Simulation summary

Within r2SCAN meta-GGA, orthorhombic ZnPd$_5$Mn$_2$ (#55) is found to have a modulus of rigidity (G) of 60 GPa and an elastic modulus (E) of 160 GPa.
Within r2SCAN meta-GGA, cubic Ti$_8$ON$_7$ (#225) is found to have a modulus of rigidity (G) of 186 GPa and an elastic modulus (E) of 458 GPa.
MgSiAsP (I212121) was studied in r2SCAN+rVV10, where its modulus of rigidity (G) equals 34 GPa and its elastic modulus (E) equals 89 GPa.
Within DFT-LDA, orthorhombic GaAu (#62) is found to have a modulus of rigidity (G) of 31 GPa and an elastic modulus (E) of 86 GPa.
Within r2SCAN meta-GGA, SrCuZn3 (Cmcm) is found to have a modulus of rigidity (G) of 18 GPa and an elastic modulus (E) of 49 GPa.
Within r2SCAN meta-GGA, SrPt2 (Fd-3m) is found to have a modulus of rigidity (G) of 55 GPa and an elastic modulus (E) of 145 GPa.
Within r2SCAN meta-GGA, cubic PaTlO$_3$ (#227) is found to have a modulus of rigidity (G) of 43 GPa and an elastic modulus (E) of 111 GPa.
tetragonal TlPd$_5$As (#123) was studied in DFT (PBEsol), where its modulus of rigidity (G) equals 59 GPa and its elastic modulus (E) equals 157 GPa.
NiAs-type BiRh was studied in r2SCAN meta-GGA, where its modulus of rigidity (G) equals 46 GPa and its elastic modulus (E) equals 124 GPa.
epsilon-SnAg$_3$ (#59) was studied in r2SCAN meta-GGA, where its modulus of rigidity (G) equals 26 GPa and its elastic modulus (E) equals 72 GPa. When SnAg3 (Pmmn) is measured, the Young's modulus is 99 GPa (296 K).
monoclinic Fe$_7$Ca$_2$O$_{11}$ (#12) was studied in r2SCAN+U, where its modulus of rigidity (G) equals 74 GPa and its elastic modulus (E) equals 192 GPa.
Within r2SCAN meta-GGA, Co2ZnGe (Fm-3m) is found to have a modulus of rigidity (G) of 85 GPa and an elastic modulus (E) of 221 GPa.
tetragonal Al$_8$Cu$_4$Y (#139) was studied in r2SCAN meta-GGA, where its modulus of rigidity (G) equals 74 GPa and its elastic modulus (E) equals 182 GPa.
Within r2SCAN+rVV10, hexagonal CuCaSb (#194) is found to have a modulus of rigidity (G) of 41.1 GPa and an elastic modulus (E) of 101 GPa.
scheelite-type KIO$_4$ was studied in r2SCAN meta-GGA, where its modulus of rigidity (G) equals 14 GPa and its elastic modulus (E) equals 36 GPa.
Ag3Ga (P-6m2) was studied in r2SCAN meta-GGA, where its modulus of rigidity (G) equals 31 GPa and its elastic modulus (E) equals 85 GPa.